Simulation summary

Formula & Symmetry & Method & Result & observed \\
\hline
Ba2ZrNbO6 & P4/mmm & MACE-MPA-0 (machine-learned potential) & Hill shear modulus 76.98 GPa; E$_{VRH}$ 197.5 GPa; elastic stiffness coefficient c$_{11}$ 284.8 GPa; elastic stiffness coefficient c$_{12}$ 84.88 GPa; elastic stiffness coefficient c$_{13}$ 86.01 GPa; elastic stiffness coefficient c$_{33}$ 279.1 GPa & - \\
intermetallic Fe$_2$CoNi & P2/m & EAM (force field) & Hill shear modulus 55.33 GPa; E$_{VRH}$ 148.9 GPa; Poisson's ratio (Voigt–Reuss–Hill average) 0.345; polycrystalline longitudinal elastic wave velocity v$_l$ 5.301 km s⁻¹; S-wave velocity of the polycrystalline material 2.577 km s⁻¹; θ$_D$^el 382.8 K & - \\
TaNbN2 & P-6m2 & PET-OMat-S (machine-learned potential) & Hill shear modulus 105.7 GPa; E$_{VRH}$ 283.6 GPa; elastic stiffness coefficient c$_{11}$ 392.5 GPa; elastic stiffness coefficient c$_{12}$ 199.7 GPa; elastic stiffness coefficient c$_{13}$ 275.8 GPa; elastic stiffness coefficient c$_{33}$ 438.8 GPa & - \\
pyrite-type CdSe$_2$ & - & DFT (LDA) & Hill shear modulus 22.09 GPa; E$_{VRH}$ 59.41 GPa; elastic stiffness coefficient c$_{11}$ 89.62 GPa; elastic stiffness coefficient c$_{12}$ 50.73 GPa; elastic stiffness coefficient c$_{44}$ 24.06 GPa & - \\
Al5P2As3 & Cm & GFN1-xTB (tight binding) & Hill shear modulus 32.34 GPa; E$_{VRH}$ 83.78 GPa & - \\
ordered HgS$_{0.8}$Se$_{0.2}$ & I$\bar{4}$m2 & PET-OMat-S (machine-learned potential) & Hill shear modulus 16.56 GPa; E$_{VRH}$ 44.46 GPa; elastic stiffness coefficient c$_{11}$ 75.27 GPa; elastic stiffness coefficient c$_{12}$ 24.63 GPa; elastic stiffness coefficient c$_{13}$ 41.21 GPa; elastic stiffness coefficient c$_{33}$ 58.70 GPa & - \\
SnSi9 & R3m & GFN1-xTB (tight binding) & Hill shear modulus 38.89 GPa; E$_{VRH}$ 100.2 GPa; elastic stiffness coefficient c$_{11}$ 134.2 GPa; elastic stiffness coefficient c$_{12}$ 52.38 GPa; elastic stiffness coefficient c$_{13}$ 44.68 GPa; elastic stiffness coefficient c$_{33}$ 155.5 GPa & - \\
K2MgFeF6 & C2/m & PET-OMat-S+D3(BJ) (machine-learned potential) & Hill shear modulus 30.12 GPa; E$_{VRH}$ 77.06 GPa; Poisson's ratio (Voigt–Reuss–Hill average) 0.279; polycrystalline longitudinal elastic wave velocity v$_l$ 5.474 km s⁻¹; S-wave velocity of the polycrystalline material 3.030 km s⁻¹; θ$_D$^el 419.1 K & - \\
Ga$_2$AlNP$_2$ & P3m1 & MACE-MPA-0 (machine-learned potential) & Hill shear modulus 40.20 GPa; E$_{VRH}$ 104.9 GPa; elastic stiffness coefficient c$_{11}$ 152.4 GPa; elastic stiffness coefficient c$_{12}$ 65.44 GPa; elastic stiffness coefficient c$_{13}$ 51.51 GPa; elastic stiffness coefficient c$_{33}$ 163.0 GPa & - \\
Hf$_4$CN$_3$ & Pm$\bar{3}$m & MACE-MPA-0 (machine-learned potential) & Hill shear modulus 175.4 GPa; E$_{VRH}$ 441.1 GPa; elastic stiffness coefficient c$_{11}$ 588.4 GPa; elastic stiffness coefficient c$_{12}$ 159.7 GPa; elastic stiffness coefficient c$_{44}$ 153.4 GPa; Poisson's ratio (Voigt–Reuss–Hill average) 0.257 & - \\
intermetallic AgCuAl$_3$ & P3m1 & PET-OMat-S (machine-learned potential) & Hill shear modulus 20.73 GPa; E$_{VRH}$ 57.67 GPa; elastic stiffness coefficient c$_{11}$ 131.0 GPa; elastic stiffness coefficient c$_{12}$ 81.65 GPa; elastic stiffness coefficient c$_{13}$ 56.29 GPa; elastic stiffness coefficient c$_{33}$ 144.3 GPa & - \\
In$_3$Al$_2$BP$_6$ & Cm & SevenNet-0 (machine-learned potential) & Hill shear modulus 26.53 GPa; E$_{VRH}$ 70.94 GPa; Poisson's ratio (Voigt–Reuss–Hill average) 0.337; empirical Vickers hardness estimate 4.006 GPa; polycrystalline longitudinal elastic wave velocity v$_l$ 5.308 km s⁻¹; S-wave velocity of the polycrystalline material 2.631 km s⁻¹ & - \\
Ga5P4As & R3m & PET-MAD-S 1.6+D3(BJ) (machine-learned potential) & Hill shear modulus 48.17 GPa; E$_{VRH}$ 119.8 GPa; elastic stiffness coefficient c$_{11}$ 150.7 GPa; elastic stiffness coefficient c$_{12}$ 46.02 GPa; elastic stiffness coefficient c$_{13}$ 36.15 GPa; elastic stiffness coefficient c$_{33}$ 162.0 GPa & - \\
CdAl$_2$Te$_4$ (cadmium aluminum telluride) & Fd$\bar{3}$m & MACE-MPA-0+D3(BJ) (machine-learned potential) & Hill shear modulus 16.47 GPa; E$_{VRH}$ 44.78 GPa; elastic stiffness coefficient c$_{11}$ 63.03 GPa; elastic stiffness coefficient c$_{12}$ 48.01 GPa; elastic stiffness coefficient c$_{44}$ 27.66 GPa; Poisson's ratio (Voigt–Reuss–Hill average) 0.359 & - \\
K$_2$PtF$_4$ (potassium platinum fluoride) & Fmmm & PET-OMat-S (machine-learned potential) & Hill shear modulus 7.68 GPa; E$_{VRH}$ 21.61 GPa; maximum zone-centre vibrational frequency of the computational cell 439.7 cm⁻¹; Poisson's ratio (Voigt–Reuss–Hill average) 0.407; polycrystalline longitudinal elastic wave velocity v$_l$ 3.336 km s⁻¹; S-wave velocity of the polycrystalline material 1.320 km s⁻¹ & - \\
wurtzite AlAs & - & GFN1-xTB (tight binding) & Hill shear modulus 27.40 GPa; E$_{VRH}$ 72.37 GPa; elastic stiffness coefficient c$_{11}$ 106.0 GPa; elastic stiffness coefficient c$_{12}$ 54.21 GPa; elastic stiffness coefficient c$_{13}$ 37.53 GPa; elastic stiffness coefficient c$_{33}$ 134.3 GPa & AlAs (F-43m): shear modulus 42.4 GPa, Young's modulus 116 GPa \\